DFT results

Q: What does PET-MAD-S 1.6 (machine-learned potential) give for Ca4Zn3CdSi4 (space group Imm2) (remark: doubtful: the cell and its end members may not have kept one structure)?
A: The energy of mixing from CaZnSi and CaCdSi in the P63/mmc structure is 8.842 meV/atom.

Q: What does TM give for K2NbRuO6 (space group Fm-3m)?
A: The volume is 12.3 Å³/atom.

Task: estimate the DFT-HSE06 result for ZrInZn2 (space group P4/mmm).
Answer: calculated band gap 0.00 eV

Q: What does DFT-HSE06 give for Ni2As (space group Immm)?
A: The density of states within about 0.2 eV of the Fermi level is 0.361 states/eV per atom and the mean Fermi velocity is 6.765 10⁵ m/s.

Task: estimate the Stillinger-Weber (force field) result for ordered CdS0.25Te0.75 (space group R3m).
Answer: volume 31.5 Å³/atom

Q: What does DD-RSH-CAM give for HgZn3Se4 (space group P3m1)?
A: The calculated smallest direct gap is 1.588 eV.

Q: What does DFT-PBEsol give for Nb2MoIr (space group Fm-3m)?
A: The phonon-limited resistivity at 300 K is 55.4 μΩ cm.

Task: estimate the SevenNet-0 (machine-learned potential) result for Ag3CuAu2Sn2 (space group Amm2).
Answer: energy of formation -0.03 eV/atom

Task: estimate the SevenNet-0 (machine-learned potential) result for SrAuF5 (space group P-1).
Answer: energy of formation -2.25 eV/atom

Task: estimate the HISS result for Z phase (TaCrN) (-0.5% biaxial strain parallel to (100)).
Answer: calculated band gap 0.00 eV

Task: estimate the DFT-PBEsol result for Rb4HCl3 (space group Cmmm) (under 4 GPa pressure).
Answer: volume 28.0 Å³/atom

Q: What does WC+SOC give for LaAl3 (space group Pm-3m) (remark: doubtful)?
A: The density of states within about 0.2 eV of the Fermi level is 0.490 states/eV per atom and the mean Fermi velocity is 5.599 10⁵ m/s.

Task: estimate the DFT-r2SCAN result for SrYNO (space group P4/mmm).
Answer: mean electron mass 0.28 m_e

Q: What does DFT-PBEsol give for InGaB2N4 (space group I-42m) (at 3 GPa)?
A: The volume is 9.0 Å³/atom.

Q: What does DFT-HSE06 give for AlIn2Se2S2 (space group C2/m)?
A: The energy of formation is -0.64 eV/atom.

Q: What does PET-OMat-S (machine-learned potential) give for Sr3PN (space group Cm)?
A: The elastic Debye temperature is 194.9 K.

Q: What does SOGGA give for YTiInGa (space group F-43m) (remark: not the ground state)?
A: The energy of formation is -0.30 eV/atom.

Task: estimate the PET-MAD-S 1.6 (machine-learned potential) result for BaZnOS (space group P3m1) (remark: without LO-TO splitting).
Answer: top optical phonon 543 cm-1

Q: What does BLYP give for YNi3ZnAl (space group P2/m)?
A: The energy of formation is -0.57 eV/atom.

Task: estimate the DFT-r2SCAN result for SnGe2C (space group R3m) (under 2 GPa pressure).
Answer: volume 19.0 Å³/atom

Task: estimate the DFT-HSE06 result for half-Heusler MgPtSb (space group F-43m).
Answer: density of states within about 0.2 eV of the Fermi level 0.350 states/eV per atom and mean Fermi velocity 9.530 10⁵ m/s

Task: estimate the SCAN result for Ni2PtCo (space group P4/mmm) (remark: doubtful: it includes the strain energy of another functional's geometry).
Answer: energy of formation -0.16 eV/atom

Task: estimate the DFT-PBEsol result for IrSnS (space group P21/c) (remark: doubtful).
Answer: static permittivity 28.0

Task: estimate the DFT-HSE06 result for Rb2PtH4 (space group I4/mmm).
Answer: volume 21.3 Å³/atom